Al8SbAs7 (space group F-43m), interstitial Ag atom, atomically ordered alloy | r²SCAN | shortest Ag–Al bond length, q = +1 2.63 Å